DFT results

1. carbon (C) (Fd-3m), sulfur–vacancy pair, charge 0, atom: S with 6 C at 1.95 Å, part of the defect: r2SCAN ΔSCF (remark: such values missed their lab check, which had only other elements; one k-point can split like atoms by about 0.3 eV) ΔE_B(S 2p) relative to S_C (q = +2) -3.60 eV, S 2p BE shift due to initial-state effects, relative to the S-on-C defect at q = +2 -3.25 eV, S 2p XPS shift due to final-state effects (referenced to sulfur substituting for carbon in the +2 charge state) -0.35 eV
2. monoclinic hafnium oxide, sulfur replacing oxygen paired with fluorine replacing oxygen, charge -1, on the O site with 3 Hf at 2.04 to 2.14 Å, atom: S with 4 Hf at 2.36 to 2.68 Å, 5 O at 2.56 to 2.99 Å and 1 F at 2.65 Å, part of the defect: HSE06 ΔSCF on r2SCAN geometries (remark: such values missed their lab check, which had only other elements) ΔE_B(S 2p) relative to S_O (q = 0) -0.24 eV